* pentatungsten trisilicide in I4/mcm, no. 140, at 3 GPa: DFT (r2SCAN) near-Fermi-level density of states (DOS, window half-width ≈ 0.4 eV) 0.523 states/eV per atom
* C3H6N6O5 in P21/c, no. 14, at 6 GPa: TM hole effective mass m_h* harmonically averaged over directions 5.350 m₀
* YGaSnSi in P4/mmm, no. 123, +1% biaxial strain in the (110) plane: HISS calculated band gap 0.0 eV
* C2H4O2SSe in Pc, at 6 GPa: r2SCAN+D3(BJ) longest O bond length in the first coordination shell 1.447 Å, volumetric change -17.67 %
* InGaAl10N10As2 in P1, no. 1, +3% uniaxial strain along [100]: DFT (PBEsol) volume 13 Å3/atom
* Pd2MnGa in Fm-3m, no. 225: optB86b-vdW near-Fermi-level density of states (DOS, window half-width ≈ 0.2 eV) 0.497 states/eV per atom, avg. Fermi velocity v_F 6.329 10⁵ m/s, spin polarization around the Fermi energy -21.44 %, largest local magnetic moment (spin contribution) 3.743 μB
* SrYAgSe3 in Cmcm, no. 63: DFT (r2SCAN) electron effective mass 0.70 m₀
* Zr2TiS2Se4 in P-3m1, no. 164: rev-vdW-DF2 ΔH_f -1.4 eV/atom